Computed values

| compound | system | functional | remark | result |
|---|---|---|---|---|
| (3-aminopropyl)triethoxysilane adsorbed on amorphous Al2O3 with 7.2 OH per nm² | coverage 0.45 × 10¹⁴ cm⁻², molecular state | r2SCAN+rVV10 | not checked against measurements; one small patch, and a learned potential made the glass; the surface is metastable, as it has a lower form | adsorption energy (negative if bound) -2.34 eV |
| HCOOH adsorbed on amorphous Si2N2O with 1.7 NH2, 3.4 OH and 3.4 NH per nm² | coverage 0.85 per nm², intact | RPBE-D3//r2SCAN+rVV10 | not checked against measurements; one small patch, and a learned potential made the glass; the surface is metastable, as it has a lower form | adsorption energy (negative if bound) -0.84 eV |
| NH3 adsorbed on TiN(111), with a full layer of NH in the places of the next N | coverage 1.08 per nm², intact | RPA@PBEsol//r2SCAN+rVV10 | not checked against measurements; an idealized termination | adsorption energy (negative if bound) -0.16 eV |
| Ti(OiPr)4 adsorbed on Ru(0001), with a quarter layer of O in hcp hollows (2×2) | coverage 0.57 × 10¹⁴ cm⁻², molecular state | vdW-DF2 | not checked against measurements | adsorption energy (negative if bound) -1.36 eV |
| cyclic adsorbate cyclo[CH2CH2CH2CH2CHCH] on a Mo(110) slab | - | optB88-vdW//rev-vdW-DF2 | the same calculation in rev-vdW-DF2 missed its lab check | adsorption energy (negative if bound) -1.63 eV; formation energy (against CH4(g) and H2(g)) 3.59 eV |
| SiH3(NMe2) adsorbed on amorphous SiO2 with 4.1 OH per nm² | coverage 0.69 × 10¹⁴ cm⁻², molecular state | HSE06-D3//r2SCAN+rVV10 | the same calculation in r2SCAN+rVV10 missed its lab check; one small patch, and a learned potential made the glass; the surface is metastable, as it has a lower form | adsorption energy (negative if bound) -0.88 eV |
| atomic H adsorbed on bare bixbyite Y2O3(111) | coverage 0.52 per nm² | RPBE-D3//r2SCAN+rVV10 | not checked against measurements | adsorption energy (negative if bound) -1.81 eV; adsorption energy (against half a free H2 molecule) 0.48 eV |
| SiH4 on aminated monoclinic HfO2(001) bearing 3.8 nm⁻² bridging NH2 and 3.8 nm⁻² bridging OH | coverage 0.95 × 10¹⁴ cm⁻², molecular state | ωB97M-V//r2SCAN+rVV10 | not checked against measurements; the surface is metastable, as it has a lower form | adsorption energy (negative if bound) -0.38 eV |